Formula & Case & Theory & Remark & Anharmonic wavenumber (Morse estimate) [cm-1] \\
\hline
(101) surface of α-cristobalite SiO2 with 4.9 Q³ silanols/nm² & band of the O-H stretch of hydrogen-bonded OH bonded to Si (the higher in wavenumber of 2 such; one mode per cell) at the reacting site after the step O-SiMe3* + SiH(NMe2)3 → O-SiH(NMe2)2* + SiMe3(NMe2) (earlier: SiMe3(NMe2) binds at O-H and loses NMe2 as HNMe2), 1.6 nm² per periodic cell & r²SCAN+rVV10 & such values missed their lab check in r2SCAN+rVV10; the product may have lower forms; rough for a hydrogen-bonded group & 3331 \\